## bare Ru(0001) slab, C atom (in C4H10NSi; bonded to 3 H and C) of reacted SiH3(NEt2) (split into C4H10NSi (on Ru) and 3 × H (on Ru)), adsorption density 0.99 nm⁻²
r²SCAN ΔSCF on r²SCAN+rVV10 geometries results
remark: not checked against measurements; other products may be lower
initial-state part of the C 1s shift (relative to C bonded to 3 H and C in gaseous SiH3(NEt2), after adding the adsorbate-free surface's work function): 1.26 eV

## (111) surface of TiN with a full oxygen overlayer where the next nitrogen layer would lie and hydrogen on every third oxygen atom, C atom (in C5H14AlO; bonded to 3 H and Al; one of 2 alike) of reacted AlMe2(OiPr) (turned into C5H14AlO (with H from the slab, on O)), adsorption density 1.08 nm⁻²
r²SCAN ΔSCF on r²SCAN+rVV10 geometries results
remark: not checked against measurements; an idealized termination; other products may be lower
initial-state part of the C 1s shift (relative to C bonded to 3 H and Al in gaseous AlMe2(OiPr), after adding the adsorbate-free surface's work function): -0.36 eV